Simulation summary

At the r²SCAN+U level, delafossite silver ferrite (space group R-3m, rhombohedral) shows an energy of the FM state above the lowest magnetic order (collinear or noncollinear) of 12 meV per magnetic atom.